Simulation summary

rock-salt lutetium monosulfide (Fm-3m) / r2SCAN + Boltzmann transport (remark: this method missed its lab check; the phonons aren't converged) / electron-phonon resistivity ρe-ph at T = 295 K: 26.2 micro-ohm cm / electron-phonon resistivity ρe-ph at T = 373 K: 33.4 micro-ohm cm